Simulation summary

| formula | symmetry | functional | remark | result |
|---|---|---|---|---|
| MgY2SiO6 | R-3 | DFT (r2SCAN) | doubtful | hole mass (harmonic mean over directions) 1.971 m_e |
| Ba2MgP2 | Cmc21 | DFT (PBEsol) | - | hole mass (harmonic mean over directions) 0.488 m_e; shear modulus (Hill average) 24.68 GPa; Young's modulus (Hill average) 61.69 GPa; Poisson's ratio (Hill average) 0.250; longitudinal speed of sound in a polycrystal 4.264 km/s |
| BaSrCa2O2Te2 | P3m1 | DFT (r2SCAN) | - | hole mass (harmonic mean over directions) 0.859 m_e |
| Fr2PI3Br2 | Cm | DFT (PBEsol) | doubtful | hole mass (harmonic mean over directions) 1.669 m_e |
| CaAsS3 | R-3 | DFT-LDA | - | hole mass (harmonic mean over directions) 1.335 m_e; shear modulus (Hill average) 16.49 GPa; Young's modulus (Hill average) 41.73 GPa; elastic constant C11 77.70 GPa; elastic constant C12 26.77 GPa; elastic constant C13 14.57 GPa |
| RbKCa2P2 | P4mm | TASK | - | hole mass (harmonic mean over directions) 1.408 m_e |
| Rb4ZnAs2 | R-3m | DFT-LDA | - | hole mass (harmonic mean over directions) 1.470 m_e |
| Rb2BaSnI6 | R3 | hybrid DFT (HSE06) | doubtful | hole mass (harmonic mean over directions) 1.123 m_e |
| aluminum niobate | Cmmm | DFT (r2SCAN) | - | hole mass (harmonic mean over directions) 1.645 m_e |
| NaSbW2O8 | I-4 | MS-B86bl | - | hole mass (harmonic mean over directions) 1.253 m_e |
| BaSnS3 | R-3c | MS1 | - | hole mass (harmonic mean over directions) 0.806 m_e |
| Ba2GaSbO6 | Fm-3m | HISS+SOC | doubtful | hole mass (harmonic mean over directions) 1.030 m_e |
| Rb2Ga2SiGe | P-6m2 | DFT (r2SCAN) | doubtful: the gap is so narrow that the bands may be inverted | hole mass (harmonic mean over directions) 0.083 m_e |
| CaMgY4O8 | Amm2 | DFT (PBEsol) | doubtful | hole mass (harmonic mean over directions) 1.224 m_e |
| NaAlHf2O6 | R3 | DFT (r2SCAN) | doubtful | hole mass (harmonic mean over directions) 3.282 m_e |
| Rb4HIBr2 | P2/m | hybrid DFT (HSE06) | doubtful | hole mass (harmonic mean over directions) 6.312 m_e |